{"formula": "Ni solute at the Σ3 (111)[1-10] STGB in fcc Cu", "case": "one solute atom per 0.66 nm²", "xc": "DFT-r2SCAN", "remark": "this method missed its lab check", "segregation energy at the most stable site, relative to a substitutional site in bulk Cu (negative = favorable segregation) [eV]": 0.01}